Calculated properties

C₈H₇BF₄O₂Si (P1̄, No. 2) / r²SCAN+rVV10 shifted to the HSE06 gap / refractive index at 589 nm for light polarized at 24° to a 1.48 / refractive index at 589 nm in a direction 19° from the b axis 1.74 / refractive index at 17° from [001] at a wavelength of 589 nm 1.77
erbium disilicide (Cmcm, No. 63) / r2SCAN meta-GGA / ε2 at 0.5 eV excluding the intraband (Drude) term 51 / ε2 at 0.75 eV excluding the intraband (Drude) term 25 / ε2 at 1 eV excluding the intraband (Drude) term 16 / ε2 at 1.25 eV excluding the intraband (Drude) term 14 / ε2 at 1.5 eV excluding the intraband (Drude) term 17 / ε2 at 2 eV excluding the intraband (Drude) term 14
Cu3 Fe2 Mg1 O8 (R3̄m, No. 166) / r²SCAN+U / plasma energy 1.45 eV / rms Fermi velocity ⟨v_F²⟩^(1/2) 1.84 ×10⁵ m/s / ρ0 × λ 45.9 ×10⁻¹⁶ Ω m² / minimum plasma energy ħω_p 1.29 eV / largest principal plasma frequency 1.72 eV / resistivity–mean free path product along the best axis 35.5 ×10⁻¹⁶ Ω m²
K5NaI6 (C2/m) / HSE06 hybrid DFT / computed smallest valence-to-conduction band separation at the same k-point 4.92 eV / computed fundamental gap including spin–orbit effects 4.58 eV / computed minimum direct band gap with spin-orbit coupling 4.58 eV
ScZrRuAg (P4mm) / r2SCAN meta-GGA / ε2 at 3 eV excluding the intraband (Drude) term 13 / ε2 at 5 eV excluding the intraband (Drude) term 8.1
Ni12 P7 Ti2 (P6̄, No. 174) / r2SCAN meta-GGA / L* value 74 / CIELAB a* 2 / b* value 0.00 / C* 2
Bi2 Cd1 Co1 O6 (P1, No. 1) / r²SCAN+U / mean atomic volume 14 Å³ per atom
BaPd6Ga12 (R-3m) / r2SCAN meta-GGA / magnitude of the Pd quadrupole coupling constant 15.4 MHz / highest-frequency Pd NQR line 4.60 MHz
Nd4PdO7 (P-1) / r2SCAN meta-GGA / single-crystal elastic constant C11 225 GPa / single-crystal elastic constant C12 88.9 GPa / single-crystal elastic constant C13 118 GPa / single-crystal elastic constant C22 178 GPa / single-crystal elastic constant C23 111 GPa / single-crystal elastic constant C33 244 GPa
La2NiIr3P4 (P-4m2) / r2SCAN meta-GGA / magnitude of the spin contribution to the nickel magnetic moment in the presence of SOC 0.19 μB / magnitude of the spin contribution to the iridium magnetic moment in the presence of SOC 0.03 μB / net spin magnetisation including spin-orbit coupling 0.26 μB per formula unit
C14H10N4O6S (P-1) / r²SCAN+rVV10 / mean atomic volume 10 Å³ per atom
Al4 Ge2 Ir1 Y2 (I4/mmm, No. 139) / r2SCAN meta-GGA / plasma energy 3.18 eV / rms Fermi velocity ⟨v_F²⟩^(1/2) 5.85 ×10⁵ m/s / ρ0 × λ 29.4 ×10⁻¹⁶ Ω m² / minimum plasma energy ħω_p 1.85 eV / largest principal plasma frequency 3.66 eV / resistivity–mean free path product along the best axis 22.1 ×10⁻¹⁶ Ω m²
Ag1 Li1 Se2 Tl2 (Ibam, No. 72) / r²SCAN+rVV10 shifted to the HSE06 gap / RI at 589 nm (along a) 4.46 / n (E ∥ b, λ = 589 nm) 4.08 / refractive index nc at 589 nm 4.18
Ag1 Ni1 Y2 (Amm2, No. 38) / r2SCAN meta-GGA / unscreened Drude plasma energy 3.99 eV / minimum unscreened plasma energy over polarizations 3.16 eV / lowest-energy plasmon 12.00 eV / −ε′/ε″ (633 nm) 0.28 / fraction of incident sunlight absorbed by an opaque specimen 39 % / T_vis of a 10 nm film 30 %
S2 Si1 Te1 Y4 (P2/m, No. 10) / r2SCAN meta-GGA / abs. cross section per particle volume (small sphere in water, 400–700 nm) 20 μm²/μm³ / abs. cross section per particle volume (small sphere in water, 700–1350 nm) 14 μm²/μm³
Se3 Sn1 Tl4 (I4/mcm, No. 140) / r²SCAN+rVV10 / ε2 at 3 eV excluding the intraband (Drude) term 25 / ε2 at 5 eV excluding the intraband (Drude) term 7.9